DFT results

[DFT (r2SCAN)] H₄Hg₂N₂BrCl in No. 25, +1.2% biaxial strain in the (001) plane: strain energy = 0.545 meV per atom, avg. in-plane stress (+ = tension) = 0.559 GPa
[DFT (r2SCAN)] In₃Ru in No. 136, +3% biaxial strain in the (110) plane, other dimensions held (remark: doubtful: two programs disagree under PBEsol): strain energy = 24.94 meV per atom
[PET-MAD-S 1.6 (machine-learned potential)] InCa₂ in No. 62, +2% biaxial strain in the (001) plane: strain energy = 4.323 meV per atom, avg. in-plane stress (+ = tension) = 1.066 GPa
[rev-vdW-DF2] CaPS3 in R-3, +3% uniaxial strain along [1-100]: strain energy = 3.740 meV per atom, uniaxial stress (+ tensile, − compressive) = 1.700 GPa
[EAM (force field)] FeNi₂ in No. 10, +1.8% shear strain between [010] and [001]: strain energy = 1.582 meV per atom, τ = 2.692 GPa
[optPBE-vdW] NbKS₃ in No. 38, -3.6% uniaxial strain along [001] (remark: doubtful: it relaxed to a cell whose proportions differ from the given one's by over 8%): strain energy = 1.455 meV per atom, uniaxial stress (+ tensile, − compressive) = -0.420 GPa
[rVV10] Sb₂Se₂Te in No. 166, -1% uniaxial strain along [0001]: strain energy = 0.333 meV per atom, uniaxial stress (+ tensile, − compressive) = -0.364 GPa
[rSCAN] antiperovskite SnBa₃O, +2.4% biaxial strain in the (110) plane: strain energy = 8.949 meV per atom, avg. in-plane stress (+ = tension) = 1.895 GPa
[PET-OMat-S+D3(BJ) (machine-learned potential)] t-hafnium dioxide, +3% shear strain between [001] and [110]: strain energy = 0.873 meV per atom, τ = 0.810 GPa
[DFT (PBEsol)] WMoZrO₈ in No. 8, +1.5% uniaxial strain along [010]: strain energy = 1.149 meV per atom, uniaxial stress (+ tensile, − compressive) = 1.394 GPa
[MACE-MPA-0 (machine-learned potential)] Rh₂UGe₂ in No. 139, +0.8% uniaxial strain along [100]: strain energy = 0.473 meV per atom, uniaxial stress (+ tensile, − compressive) = 1.075 GPa
[DFT (r2SCAN)] Hg₃CdS₄ in No. 215, +1.5% biaxial strain in the (110) plane: strain energy = 2.874 meV per atom, avg. in-plane stress (+ = tension) = 1.248 GPa
[DFT (PBEsol)] α-PbO2 in Pbcn, -2.4% uniaxial strain along [100], other dimensions held: strain energy = 5.318 meV per atom, uniaxial stress (+ tensile, − compressive) = -4.747 GPa
[PET-OMAD-S (machine-learned potential)] Zr4Te5S in C2/m, -1.5% biaxial strain in the (010) plane: strain energy = 4.176 meV per atom, avg. in-plane stress (+ = tension) = -1.849 GPa
[SevenNet-l3i5 (machine-learned potential)] In₃AuCo₂Ni₄ in No. 6, +1.5% biaxial strain in the (001) plane, other dimensions held: strain energy = 5.417 meV per atom, avg. in-plane stress (+ = tension) = 3.518 GPa
[CHGNet 0.3.0+D3(BJ) (machine-learned potential)] Hg₂Cd₃S₅ in No. 44, -0.75% biaxial strain in the (001) plane: strain energy = 0.281 meV per atom, avg. in-plane stress (+ = tension) = -0.228 GPa
[r2SCAN+rVV10] cubic double perovskite ZnUBa₂O₆, +1.5% biaxial strain in the (001) plane: strain energy = 3.358 meV per atom, avg. in-plane stress (+ = tension) = 2.368 GPa
[PET-OMat-S (machine-learned potential)] Nb₂Ta₂C₅ in No. 8, +2.4% biaxial strain in the (001) plane: strain energy = 22.42 meV per atom, avg. in-plane stress (+ = tension) = 11.92 GPa
[DFT (r2SCAN)] Ag₆GeSO₈ in No. 141, +1% biaxial strain in the (001) plane, other dimensions held: strain energy = 0.976 meV per atom, avg. in-plane stress (+ = tension) = 1.585 GPa
[MACE-MPA-0 (machine-learned potential)] Ti₃GeN₂ in No. 194, -2.25% biaxial strain in the (11-20) plane: strain energy = 16.45 meV per atom, avg. in-plane stress (+ = tension) = -10.21 GPa
[PET-MAD-S 1.6 (machine-learned potential)] SnAg₂SbSe₄ in No. 10, -2.4% biaxial strain in the (001) plane: strain energy = 6.473 meV per atom, avg. in-plane stress (+ = tension) = -1.892 GPa
[MACE-MPA-0 (machine-learned potential)] AlGaN₂ in No. 8, +1.5% biaxial strain in the (100) plane: strain energy = 6.259 meV per atom, avg. in-plane stress (+ = tension) = 5.865 GPa
[DFT (PBEsol)] Ge₆TeSe₃S₂ in No. 1, -1% biaxial strain in the (001) plane: strain energy = 1.832 meV per atom, avg. in-plane stress (+ = tension) = -1.245 GPa
[DFT (r2SCAN)] Zn₂CuCaSe₄ in No. 121, +2.4% uniaxial strain along [110]: strain energy = 1.081 meV per atom, uniaxial stress (+ tensile, − compressive) = 0.554 GPa